DFT results

Compound & Symmetry & Method & Result \\
\hline
Ta$_{2}$VF$_{12}$ & P$\bar{1}$ & r2SCAN+U+rVV10 & effective mass of holes within the layers 23 m_e; hole density-of-states effective mass 15 m_e; effective valence band density of states (300 K) 1.5e+21 cm^-3; spacing between the uppermost valence band and the next one of like spin 0.00 eV \\
KCrH$_{2}$F$_{6}$ & C2/c & r2SCAN+U & effective mass of holes within the layers 13 m_e; hole density-of-states effective mass 13 m_e; effective valence band density of states (300 K) 1.1e+21 cm^-3; spacing between the uppermost valence band and the next one of like spin 0.00 eV; absolute energy difference between the majority- and minority-spin VBMs 2.12 eV \\
C$_{16}$H$_{20}$Co$_{3}$N$_{14}$O$_{12}$ & P$\bar{1}$ & r2SCAN+rVV10 & effective mass of holes within the layers 12 m_e; hole density-of-states effective mass 8.9 m_e; effective valence band density of states (300 K) 6.6e+20 cm^-3; spacing between the uppermost valence band and the next one of like spin 0.00 eV; absolute energy difference between the majority- and minority-spin VBMs 0.31 eV \\
La$_{2}$CeBr$_{6}$ & C2/m & r2SCAN+rVV10 & effective mass of holes within the layers 6.0 m_e; hole density-of-states effective mass 8.0 m_e; effective valence band density of states (300 K) 5.7e+20 cm^-3; spacing between the uppermost valence band and the next one of like spin 0.03 eV \\
BiCrSe$_{3}$ & P2$_{1}$/m & r2SCAN+rVV10 & effective mass of holes within the layers 0.71 m_e; hole density-of-states effective mass 1.1 m_e; effective valence band density of states (300 K) 2.9e+19 cm^-3; spacing between the uppermost valence band and the next one of like spin 0.68 eV; absolute energy difference between the majority- and minority-spin VBMs 0.01 eV \\
SrEuI$_{4}$ & P2/m & r2SCAN+rVV10 & effective mass of holes within the layers 28 m_e; hole density-of-states effective mass 20 m_e; effective valence band density of states (300 K) 2.3e+21 cm^-3; spacing between the uppermost valence band and the next one of like spin 0.00 eV; absolute energy difference between the majority- and minority-spin VBMs 2.54 eV \\
NpI$_{2}$Br & C2/m & r2SCAN+rVV10 & effective mass of holes within the layers 1.1 m_e; hole density-of-states effective mass 1.1 m_e; effective valence band density of states (300 K) 2.8e+19 cm^-3; spacing between the uppermost valence band and the next one of like spin 0.10 eV; absolute energy difference between the majority- and minority-spin VBMs 1.38 eV \\
Tl2IrBr2F4 & C2/m & r2SCAN+rVV10 & effective mass of holes within the layers 1.3 m_e; hole density-of-states effective mass 2.7 m_e; effective valence band density of states (300 K) 1.1e+20 cm^-3; spacing between the uppermost valence band and the next one of like spin 0.12 eV; absolute energy difference between the majority- and minority-spin VBMs 0.15 eV \\
CuNpCl6 & C2/m & r2SCAN+rVV10 & effective mass of holes within the layers 7.8 m_e; hole density-of-states effective mass 9.5 m_e; effective valence band density of states (300 K) 7.4e+20 cm^-3; spacing between the uppermost valence band and the next one of like spin 0.00 eV; absolute energy difference between the majority- and minority-spin VBMs 0.46 eV \\
UI2Cl & Cmcm & r2SCAN+rVV10 & effective mass of holes within the layers 1.3 m_e; hole density-of-states effective mass 3.8 m_e; effective valence band density of states (300 K) 1.9e+20 cm^-3; spacing between the uppermost valence band and the next one of like spin 0.00 eV; absolute energy difference between the majority- and minority-spin VBMs 2.02 eV \\
In2UI4Cl2 & C2/m & r2SCAN+rVV10 & effective mass of holes within the layers 13 m_e; hole density-of-states effective mass 4.5 m_e; effective valence band density of states (300 K) 2.4e+20 cm^-3; spacing between the uppermost valence band and the next one of like spin 0.08 eV; absolute energy difference between the majority- and minority-spin VBMs 0.60 eV \\
C$_{4}$H$_{8}$CoO$_{7}$ & P$\bar{1}$ & r2SCAN+U+rVV10 & effective mass of holes within the layers 23 m_e; hole density-of-states effective mass 12 m_e; effective valence band density of states (300 K) 1e+21 cm^-3; spacing between the uppermost valence band and the next one of like spin 0.14 eV; absolute energy difference between the majority- and minority-spin VBMs 0.15 eV \\
NaNpI$_{4}$ & C2/m & r2SCAN+rVV10 & effective mass of holes within the layers 1.9 m_e; hole density-of-states effective mass 3.0 m_e; effective valence band density of states (300 K) 1.3e+20 cm^-3; spacing between the uppermost valence band and the next one of like spin 0.00 eV; absolute energy difference between the majority- and minority-spin VBMs 0.96 eV \\
NaGeVS$_{3}$ & P2$_{1}$/m & r2SCAN+rVV10 & effective mass of holes within the layers 0.98 m_e; hole density-of-states effective mass 1.0 m_e; effective valence band density of states (300 K) 2.6e+19 cm^-3; spacing between the uppermost valence band and the next one of like spin 0.39 eV; absolute energy difference between the majority- and minority-spin VBMs 0.12 eV \\
C12H12GdNaO12 & C2221 & r2SCAN+rVV10 & effective mass of holes within the layers 2.1 m_e; hole density-of-states effective mass 5.5 m_e; effective valence band density of states (300 K) 3.2e+20 cm^-3; spacing between the uppermost valence band and the next one of like spin 0.25 eV; absolute energy difference between the majority- and minority-spin VBMs 0.00 eV \\
UOBr$_{2}$ & Cm & r2SCAN+rVV10 & effective mass of holes within the layers 5.6 m_e; hole density-of-states effective mass 9.5 m_e; effective valence band density of states (300 K) 7.4e+20 cm^-3; spacing between the uppermost valence band and the next one of like spin 0.00 eV; absolute energy difference between the majority- and minority-spin VBMs 1.46 eV \\